hybrid DFT (HSE06) gives a nearest-neighbor Sr_Hf–Nb_Hf pair in monoclinic hafnium oxide (space group P2_1/c) (global-minimum configuration found for each charge state) (remark: the supercell may bias an open shell's anisotropy; not checked against measurements) a lowest principal value of the elastic dipole (positive if it expands the crystal) (charge -2, Fermi level at the valence band top) of 8.9 eV, a middle principal value of the elastic dipole (positive if it expands the crystal) (charge -2, Fermi level at the valence band top) of 15.3 eV and a highest principal value of the elastic dipole (positive if it expands the crystal) (charge -2, Fermi level at the valence band top) of 23.4 eV. DFT (r2SCAN) gives a nearest-neighbor P_C–N_C pair in 4H-silicon carbide (space group P6_3mc) (global-minimum configuration found for each charge state) (remark: not checked against measurements) a lowest principal value of the elastic dipole (positive if it expands the crystal) (charge 0) of 12.0 eV, a middle principal value of the elastic dipole (positive if it expands the crystal) (charge 0) of 13.7 eV and a highest principal value of the elastic dipole (positive if it expands the crystal) (charge 0) of 19.7 eV.